compound  symmetry  theory  average distance from Pb to its 12 nearest neighbors [angstrom]
orthorhombic Th3Co3SnPb2  Amm2, orthorhombic  r2SCAN  3.161